Relaxed structures from a DFT study of Hf(NH2)CpCl3 adsorbed on Hf/N-terminated HfN(100)

They can include metastable forms and reference structures, such as a clean host or a free molecule. Learned potentials proposed many of the starting structures, and made any amorphous part.

A slab (C5Cl3H7Hf61N61, net moment 0.1 μB), relaxed in rev-vdW-DF2 with the first 60 atoms held:
137
Lattice="13.205 0 0 -6.2141 11.6514 0 0 0 25" pbc="T T F"
N 0.01 0 6
Hf 8.166 0.388 6
N 3.117 0.777 6
Hf 11.273 1.165 6
N 6.224 1.554 6
Hf 1.175 1.942 6
N 9.331 2.33 6
Hf 4.282 2.719 6
N -0.767 3.107 6
Hf 7.389 3.495 6
N 2.34 3.884 6
Hf 10.496 4.272 6
N 5.447 4.661 6
Hf 0.398 5.049 6
N 8.554 5.437 6
Hf 3.505 5.826 6
N -1.544 6.214 6
Hf 6.613 6.603 6
N 1.563 6.991 6
Hf -3.485 7.379 6
N 4.671 7.768 6
Hf -0.378 8.156 6
N 7.778 8.544 6
Hf 2.729 8.933 6
N -2.32 9.321 6
Hf 5.836 9.71 6
N 0.787 10.098 6
Hf -4.262 10.486 6
N 3.894 10.875 6
Hf -1.155 11.263 6
Hf 0.01 0 8.265
N 8.166 0.388 8.265
Hf 3.117 0.777 8.265
N 11.273 1.165 8.265
Hf 6.224 1.554 8.265
N 1.175 1.942 8.265
Hf 9.331 2.33 8.265
N 4.282 2.719 8.265
Hf -0.767 3.107 8.265
N 7.389 3.495 8.265
Hf 2.34 3.884 8.265
N 10.496 4.272 8.265
Hf 5.447 4.661 8.265
N 0.398 5.049 8.265
Hf 8.554 5.437 8.265
N 3.505 5.826 8.265
Hf -1.544 6.214 8.265
N 6.613 6.603 8.265
Hf 1.563 6.991 8.265
N -3.485 7.379 8.265
Hf 4.671 7.768 8.265
N -0.378 8.156 8.265
Hf 7.778 8.544 8.265
N 2.729 8.933 8.265
Hf -2.32 9.321 8.265
N 5.836 9.71 8.265
Hf 0.787 10.098 8.265
N -4.262 10.486 8.265
Hf 3.894 10.875 8.265
N -1.155 11.263 8.265
Hf 8.156 0.374 10.526
Hf 11.274 1.164 10.524
Hf 1.173 1.941 10.527
Hf 4.285 2.718 10.527
Hf 7.389 3.496 10.524
Hf 10.505 4.288 10.526
Hf 0.393 5.072 10.528
Hf 3.494 5.832 10.529
Hf 6.614 6.601 10.527
Hf -3.461 7.391 10.532
Hf 2.706 8.926 10.528
Hf 5.835 9.712 10.527
Hf -4.249 10.478 10.532
Hf -1.154 11.236 10.532
N 3.122 0.772 10.571
N 6.222 1.545 10.571
N 9.331 2.33 10.575
N -0.766 3.115 10.568
N 2.336 3.888 10.569
N 5.444 4.663 10.567
N 8.561 5.444 10.571
N -1.54 6.218 10.559
N 1.561 6.993 10.574
N 4.665 7.77 10.569
Hf -0.381 8.158 10.596
N 7.784 8.542 10.571
N -2.319 9.321 10.567
N 0.785 10.093 10.559
N 3.888 10.87 10.568
N -6.199 11.649 10.571
Hf 0.007 0.002 12.72
Hf 3.112 0.786 12.714
Hf 6.221 1.559 12.715
Hf 9.331 2.331 12.714
Hf -0.763 3.102 12.712
Hf 2.341 3.879 12.713
Hf 5.449 4.659 12.715
Hf 8.548 5.438 12.715
Hf 4.675 7.769 12.713
Hf 7.767 8.544 12.715
Hf 3.901 10.874 12.712
N 8.175 0.403 12.815
N 10.488 4.257 12.815
N 0.403 5.029 12.807
N 3.519 5.818 12.826
Hf -1.552 6.197 12.79
Hf 1.579 6.982 12.809
N -3.505 7.379 12.817
N 2.749 8.938 12.807
Hf -2.322 9.322 12.85
Hf 0.798 10.114 12.79
N -4.272 10.492 12.838
N -1.164 11.28 12.817
N 11.271 1.166 12.852
N 1.173 1.943 12.858
N 4.283 2.72 12.856
N 7.391 3.494 12.853
N 6.612 6.601 12.856
N 5.834 9.711 12.858
N -0.37 8.151 12.998
N -2.271 9.295 15.14
Cl -1.718 6.067 15.389
Cl 1.664 6.929 15.421
Cl 0.838 10.322 15.389
H -3.15 8.871 15.463
H -2.305 10.273 15.458
Hf -0.5 8.231 15.896
H -2.39 6.847 18.029
C -1.638 8.949 18.047
H -2.554 9.533 18.003
H 0.221 6.167 18.094
C -0.175 7.178 18.099
C -1.552 7.537 18.062
C 0.586 8.379 18.108
H 1.67 8.45 18.111
C -0.323 9.472 18.077
H -0.053 10.523 18.056

A slab (C5Cl3H7Hf61N61), relaxed in rev-vdW-DF2 with the first 60 atoms held:
137
Lattice="13.205 0 0 -6.2141 11.6514 0 0 0 25" pbc="T T F"
N 0.01 0 6
Hf 8.166 0.388 6
N 3.117 0.777 6
Hf 11.273 1.165 6
N 6.224 1.554 6
Hf 1.175 1.942 6
N 9.331 2.33 6
Hf 4.282 2.719 6
N -0.767 3.107 6
Hf 7.389 3.495 6
N 2.34 3.884 6
Hf 10.496 4.272 6
N 5.447 4.661 6
Hf 0.398 5.049 6
N 8.554 5.437 6
Hf 3.505 5.826 6
N -1.544 6.214 6
Hf 6.613 6.603 6
N 1.563 6.991 6
Hf -3.485 7.379 6
N 4.671 7.768 6
Hf -0.378 8.156 6
N 7.778 8.544 6
Hf 2.729 8.933 6
N -2.32 9.321 6
Hf 5.836 9.71 6
N 0.787 10.098 6
Hf -4.262 10.486 6
N 3.894 10.875 6
Hf -1.155 11.263 6
Hf 0.01 0 8.265
N 8.166 0.388 8.265
Hf 3.117 0.777 8.265
N 11.273 1.165 8.265
Hf 6.224 1.554 8.265
N 1.175 1.942 8.265
Hf 9.331 2.33 8.265
N 4.282 2.719 8.265
Hf -0.767 3.107 8.265
N 7.389 3.495 8.265
Hf 2.34 3.884 8.265
N 10.496 4.272 8.265
Hf 5.447 4.661 8.265
N 0.398 5.049 8.265
Hf 8.554 5.437 8.265
N 3.505 5.826 8.265
Hf -1.544 6.214 8.265
N 6.613 6.603 8.265
Hf 1.563 6.991 8.265
N -3.485 7.379 8.265
Hf 4.671 7.768 8.265
N -0.378 8.156 8.265
Hf 7.778 8.544 8.265
N 2.729 8.933 8.265
Hf -2.32 9.321 8.265
N 5.836 9.71 8.265
Hf 0.787 10.098 8.265
N -4.262 10.486 8.265
Hf 3.894 10.875 8.265
N -1.155 11.263 8.265
Hf 8.167 0.386 10.527
Hf 11.298 1.177 10.532
Hf 4.26 2.712 10.528
Hf 7.389 3.498 10.527
Hf 10.51 4.264 10.532
Hf 0.4 5.022 10.532
Hf 3.495 5.811 10.526
Hf 6.614 6.602 10.524
Hf -3.488 7.378 10.527
Hf -0.376 8.156 10.527
Hf 2.728 8.933 10.524
Hf 5.844 9.725 10.526
Hf -4.267 10.509 10.528
Hf -1.166 11.27 10.53
N 0.013 0.004 10.559
N 3.114 0.779 10.574
N 6.219 1.556 10.569
Hf 1.173 1.944 10.595
N 9.337 2.328 10.571
N -0.766 3.107 10.567
N 2.338 3.879 10.559
N 5.441 4.656 10.569
N 8.559 5.434 10.571
N -1.539 6.21 10.571
N 1.561 6.982 10.571
N 4.67 7.768 10.575
N 7.778 8.552 10.568
N -2.325 9.325 10.569
N 0.783 10.1 10.567
N 3.9 10.881 10.571
Hf 6.228 1.555 12.713
Hf 9.32 2.33 12.715
Hf 5.454 4.66 12.712
Hf 8.552 5.439 12.72
Hf -1.548 6.224 12.715
Hf 1.56 6.996 12.715
Hf 4.67 7.768 12.714
Hf 7.781 8.539 12.712
Hf -2.32 9.317 12.713
Hf 0.789 10.097 12.715
Hf 3.888 10.876 12.715
Hf 3.132 0.768 12.809
N 11.254 1.165 12.817
N 4.302 2.724 12.807
Hf -0.769 3.109 12.85
Hf 2.351 3.9 12.79
N 10.487 4.278 12.838
N 0.389 5.066 12.817
N 3.515 5.841 12.815
N 5.827 9.694 12.815
N -4.258 10.466 12.808
N -1.142 11.255 12.827
Hf 6.992 11.634 12.79
N 8.165 0.387 12.856
N 7.387 3.497 12.858
N 6.61 6.604 12.852
N -3.487 7.38 12.858
N -0.378 8.158 12.856
N 2.73 8.932 12.853
N 1.183 1.937 12.997
N -0.722 3.072 15.14
Cl 3.219 0.722 15.422
Cl 2.384 4.109 15.389
Cl 6.827 11.502 15.391
H 11.604 2.637 15.452
H -0.768 4.046 15.468
Hf 1.05 2.015 15.9
C -0.146 2.631 18.048
H -1.117 3.118 18.003
H 1.275 4.355 18.007
H 1.978 0.048 18.132
H 12.52 0.466 18.081
C 1.484 1.015 18.121
C 0.08 1.235 18.092
C 2.125 2.284 18.096
H 3.197 2.461 18.086
C 1.111 3.283 18.051

A slab (C5Cl3H7Hf61N61), relaxed in rev-vdW-DF2 with the first 60 atoms held:
137
Lattice="13.205 0 0 -6.2141 11.6514 0 0 0 25" pbc="T T F"
N 0.01 0 6
Hf 8.166 0.388 6
N 3.117 0.777 6
Hf 11.273 1.165 6
N 6.224 1.554 6
Hf 1.175 1.942 6
N 9.331 2.33 6
Hf 4.282 2.719 6
N -0.767 3.107 6
Hf 7.389 3.495 6
N 2.34 3.884 6
Hf 10.496 4.272 6
N 5.447 4.661 6
Hf 0.398 5.049 6
N 8.554 5.437 6
Hf 3.505 5.826 6
N -1.544 6.214 6
Hf 6.613 6.603 6
N 1.563 6.991 6
Hf -3.485 7.379 6
N 4.671 7.768 6
Hf -0.378 8.156 6
N 7.778 8.544 6
Hf 2.729 8.933 6
N -2.32 9.321 6
Hf 5.836 9.71 6
N 0.787 10.098 6
Hf -4.262 10.486 6
N 3.894 10.875 6
Hf -1.155 11.263 6
Hf 0.01 0 8.265
N 8.166 0.388 8.265
Hf 3.117 0.777 8.265
N 11.273 1.165 8.265
Hf 6.224 1.554 8.265
N 1.175 1.942 8.265
Hf 9.331 2.33 8.265
N 4.282 2.719 8.265
Hf -0.767 3.107 8.265
N 7.389 3.495 8.265
Hf 2.34 3.884 8.265
N 10.496 4.272 8.265
Hf 5.447 4.661 8.265
N 0.398 5.049 8.265
Hf 8.554 5.437 8.265
N 3.505 5.826 8.265
Hf -1.544 6.214 8.265
N 6.613 6.603 8.265
Hf 1.563 6.991 8.265
N -3.485 7.379 8.265
Hf 4.671 7.768 8.265
N -0.378 8.156 8.265
Hf 7.778 8.544 8.265
N 2.729 8.933 8.265
Hf -2.32 9.321 8.265
N 5.836 9.71 8.265
Hf 0.787 10.098 8.265
N -4.262 10.486 8.265
Hf 3.894 10.875 8.265
N -1.155 11.263 8.265
Hf 8.177 0.406 10.531
Hf 11.27 1.192 10.536
Hf 1.161 1.949 10.526
Hf 4.283 2.715 10.527
Hf 7.414 3.505 10.536
Hf 0.365 5.043 10.524
Hf 3.503 5.828 10.526
Hf 6.625 6.593 10.526
Hf -3.475 7.347 10.524
Hf -0.391 8.135 10.523
Hf 2.73 8.931 10.52
Hf 5.832 9.708 10.527
Hf -4.259 10.486 10.526
Hf -1.158 11.263 10.52
N 0.006 0.004 10.57
N 3.11 0.779 10.565
N 6.23 1.558 10.56
N 9.335 2.337 10.555
N -0.765 3.107 10.579
N 2.33 3.887 10.572
N 5.453 4.659 10.57
N 8.554 5.439 10.579
N -1.546 6.21 10.555
N 1.554 6.983 10.566
N 4.676 7.763 10.565
N 7.785 8.537 10.572
N -2.323 9.309 10.566
N 0.786 10.097 10.576
N 3.895 10.882 10.56
Hf 10.496 4.272 10.679
Hf 3.12 0.774 12.711
Hf 6.203 1.555 12.701
Hf 2.346 3.884 12.711
Hf 5.435 4.658 12.712
Hf 1.575 6.992 12.704
Hf 4.666 7.769 12.711
Hf 7.775 8.55 12.711
Hf -2.325 9.332 12.704
Hf 0.785 10.094 12.712
Hf 3.905 10.857 12.701
Hf -6.201 11.64 12.712
N 8.151 0.363 12.807
N 11.281 1.136 12.836
N 1.195 1.93 12.802
Hf 9.321 2.314 12.777
Hf -0.749 3.093 12.85
N 7.36 3.489 12.836
N 0.422 5.062 12.79
Hf 8.534 5.447 12.849
N 6.592 6.614 12.802
N -3.485 7.406 12.79
N -0.371 8.169 12.816
N 2.726 8.931 12.85
N -1.155 11.26 12.85
N 4.277 2.717 12.86
N 3.505 5.826 12.857
Hf -1.534 6.231 12.859
N 5.837 9.704 12.86
N -4.261 10.486 12.857
N 10.48 4.247 13.098
H 8.69 1.25 14.628
N -1.604 6.113 15.042
C 9.106 1.957 15.362
Cl -0.346 3.252 15.408
Cl 8.486 5.887 15.407
Hf 10.471 4.234 15.517
H -0.71 6.025 15.537
H -2.098 6.861 15.538
H 11.083 1.014 15.831
H 7.341 3.263 15.798
C 10.274 1.674 16.133
C 8.298 2.86 16.115
C 10.196 2.412 17.323
C 8.971 3.148 17.312
Cl -2.12 5.255 17.734
H 10.949 2.453 18.104
H 8.645 3.84 18.082
